Computed values

Calculations on a Co-on-Ti substitution (Co_Ti) in rutile (TiO2) (charge +1, spin 1, about C1 symmetry, nucleus: Co with 6 O at 1.81 to 1.92 Å, part of the defect, 1.81 Å from the atom with the most spin) with DD-PBE0 on HSE06 geometries (remark: transition-metal guests' couplings missed their lab check; this charge is never the stable one; the orbital term is left out, and may be large) yield an isotropic HFC a_iso for cobalt-59 of -70.6 MHz and a ⁵⁹Co anisotropic HFCC T (A_∥ = a_iso + 2T) of -45.8 MHz.
Calculations on a Co-on-Zr substitution (Co_Zr) in m-ZrO2 (charge +2, spin 5/2, about C1 symmetry, nucleus: Co with 6 O at 1.73 to 2.18 Å, part of the defect and with the most spin) with PBEsol on HSE06 geometries (remark: transition-metal guests' couplings missed their lab check; a lower, rearranged state exists; the ground state is unsure; another electronic state than HSE06's; the orbital term is left out, and may be large) yield an isotropic HFC a_iso for cobalt-59 of -56.7 MHz and a ⁵⁹Co anisotropic HFCC T (A_∥ = a_iso + 2T) of -14.1 MHz.